La2AgInS5 in Cmc21 by r²SCAN -> nearest neighbours (Ag–S) 2.47 Å, nearest neighbours (In–S) 2.48 Å, nearest neighbours (La–S) 2.95 Å
orthorhombic Co$_{5}$In in Cmmm by r²SCAN -> nearest neighbours (Co–Co) 2.37 Å, nearest neighbours (Co–In) 2.62 Å
Ac2Zr2O7 in Fd-3m by r²SCAN -> nearest neighbours (Zr–O) 2.12 Å, nearest neighbours (Ac–O) 2.38 Å
KEuMnO3 in Cmcm by r²SCAN+U -> nearest neighbours (Mn–O) 1.94 Å, nearest neighbours (Eu–O) 2.34 Å, nearest neighbours (K–O) 2.88 Å
rhombohedral CsK₂CeI₆ in R3, #146 by r²SCAN+U -> nearest neighbours (Ce–I) 3.17 Å, nearest neighbours (K–I) 3.46 Å, nearest neighbours (Cs–I) 3.76 Å
orthorhombic CaCu$_{6}$Al$_{5}$ in Fddd by r²SCAN -> nearest neighbours (Cu–Al) 2.48 Å, nearest neighbours (Cu–Cu) 2.50 Å, nearest neighbours (Ca–Cu) 3.13 Å
orthorhombic Cs$_{2}$KInCl$_{5}$ in Cmc2$_{1}$ by r²SCAN+rVV10 -> nearest neighbours (In–Cl) 2.55 Å, nearest neighbours (K–Cl) 3.08 Å, nearest neighbours (Cs–Cl) 3.36 Å
monoclinic Rb$_{2}$ReI$_{2}$Cl$_{4}$ in C2/m by r²SCAN+rVV10 -> nearest neighbours (Re–Cl) 2.37 Å, nearest neighbours (Re–I) 2.73 Å, nearest neighbours (Rb–Cl) 3.45 Å
rhombohedral Sr$_{2}$Mg$_{3}$Al in R-3m by r²SCAN -> nearest neighbours (Mg–Mg) 3.12 Å, nearest neighbours (Mg–Al) 3.15 Å, nearest neighbours (Sr–Al) 3.66 Å
Au8ZnAl2 in P-1 by r²SCAN -> nearest neighbours (Au–Al) 2.55 Å, nearest neighbours (Au–Zn) 2.70 Å
cubic PtRh$_{5}$S$_{8}$ in F-43m by r²SCAN -> nearest neighbours (Rh–S) 2.27 Å, nearest neighbours (Pt–S) 2.30 Å
monoclinic ScHf$_{3}$Ni$_{4}$ in Pm by r²SCAN -> nearest neighbours (Ni–Ni) 2.56 Å, nearest neighbours (Hf–Ni) 2.60 Å, nearest neighbours (Sc–Ni) 2.64 Å
monoclinic K$_{5}$H$_{3}$F$_{2}$ in C2/m by r²SCAN -> nearest neighbours (K–F) 2.69 Å, nearest neighbours (K–H) 2.73 Å
orthorhombic Fe$_{3}$Ni$_{2}$ in Immm by r²SCAN -> nearest neighbours (Fe–Ni) 2.48 Å
C13H15ClO7 in P1 by r²SCAN+rVV10 -> nearest neighbours (H–O) 0.97 Å, nearest neighbours (C–H) 1.08 Å, nearest neighbours (C–O) 1.24 Å, nearest neighbours (C–C) 1.34 Å, nearest neighbours (C–Cl) 1.81 Å
orthorhombic Ba$_{6}$InSn$_{2}$ in Immm by r²SCAN -> nearest neighbours (Sn–Sn) 2.96 Å, nearest neighbours (Ba–Sn) 3.49 Å, nearest neighbours (Ba–In) 3.78 Å
Fe3AlC in R-3m by r²SCAN -> nearest neighbours (Fe–C) 1.91 Å, nearest neighbours (Fe–Al) 2.65 Å
C10H15ClN4O2S in P-1 by r²SCAN+rVV10 -> nearest neighbours (C–S) 1.67 Å, nearest neighbours (H–Cl) 2.06 Å
orthorhombic Y$_{2}$Pd$_{2}$In in Immm by r²SCAN -> nearest neighbours (Pd–Pd) 2.66 Å, nearest neighbours (Pd–In) 2.78 Å, nearest neighbours (Y–Pd) 2.92 Å
rhombohedral Ti$_{3}$Rh$_{3}$Ga$_{2}$ in R3m by r²SCAN -> nearest neighbours (Rh–Ga) 2.61 Å, nearest neighbours (Ti–Rh) 2.61 Å, nearest neighbours (Ti–Ga) 2.67 Å
orthorhombic CaTi$_{4}$N$_{6}$ in Cmcm by r²SCAN -> nearest neighbours (Ti–N) 1.87 Å, nearest neighbours (Ca–N) 2.34 Å
monoclinic Tl$_{2}$MgMnBr$_{6}$ in P2$_{1}$/c by r²SCAN+U+rVV10 -> nearest neighbours (Mg–Br) 2.66 Å, nearest neighbours (Mn–Br) 2.68 Å, nearest neighbours (Tl–Br) 3.30 Å
monoclinic TiVSe$_{4}$ in P2/m by r²SCAN+rVV10 -> nearest neighbours (V–Se) 2.50 Å, nearest neighbours (Ti–Se) 2.53 Å
monoclinic Sr$_{2}$MgCl$_{6}$ in P2$_{1}$/c by r²SCAN+rVV10 -> nearest neighbours (Mg–Cl) 2.44 Å, nearest neighbours (Sr–Cl) 2.90 Å